DFT results

Calculations on a neutral sulfur vacancy (VS) (site 4 of 4) in CdCu3S4 in P3m1 (32-atom supercell, elemental reference states) with LDA yield a formation energy of 1.47 eV.